Q: What does GGA-PBEsol give for strontium zirconium indium carbide (Sr3Zr3In2C2) (P-4m2, tetragonal)?
A: The volume per atom is 23.1 Å³ per atom.

Q: What does MACE-MPA-0 (machine-learned potential) give for SiO2 (silica) (Cmcm, orthorhombic)?
A: The enthalpy of formation is -2.97 eV atom⁻¹.
As measured, SiO2 (alpha, P3121) has a formation enthalpy of -910.94 kJ/mol (298 K).

Task: estimate the GGA-PBEsol result for FePt2Ni intermetallic (Pmmm, orthorhombic) (-1.2% strain applied along the [001] axis).
Answer: net magnetization 1.01 μ_B/atom

Task: estimate the GGA-PBE result for Cu3Cl2Br (I4/mmm).
Answer: effective mass of electrons 0.24 m0

Q: What does r²SCAN give for scandium indium gallium oxide (ScInGa2O6) (R3, rhombohedral) (+0.75% isotropic strain within the (0001) plane)?
A: The strain energy Es is 1.532 meV per atom and the direction-averaged in-plane stress σip (positive for tension) is 3.132 GPa.

Q: What does MACE-MPA-0 (machine-learned potential) give for cobalt nickel silicide (CoNi4Si10) (R-3m, rhombohedral) (+2% strain applied along the [0001] axis)?
A: The volume per atom is 13.4 Å³ per atom.

Q: What does rSCAN give for a nanosheet of SnO (tin monoxide)?
A: The calculated min. direct gap is 3.590 eV.

Task: estimate the GGA-PBEsol result for potassium copper oxide (KCuO) (I4/mmm, tetragonal) (remark: doubtful).
Answer: mh* (harmonic average over directions) 4.243 m0

Task: estimate the SevenNet-0 (machine-learned potential) result for lithium cobalt silver oxide (Li3Co2AgO6) (C2/m, monoclinic).
Answer: lowest zone-center optical phonon frequency (negative if imaginary) 53.94 cm⁻¹

Q: What does GGA-PBEsol give for Al2PSb (R3m) (+0.8% biaxial strain in the (0001) plane)?
A: The strain energy Es is 1.365 meV per atom and the direction-averaged in-plane stress σip (positive for tension) is 1.106 GPa.

Task: estimate the GGA-PBEsol result for scandium indium nitride (ScInN2) (P4/mmm, tetragonal) (+1% strain applied along the [001] axis) (remark: without LO-TO splitting).
Answer: highest-frequency Γ mode without LO–TO splitting 489 cm⁻¹

Q: What does RPBE give for thallium lithium titanium oxide (TlLiTi4O8) (F-43m, cubic)?
A: The calculated band gap is 0.00 eV.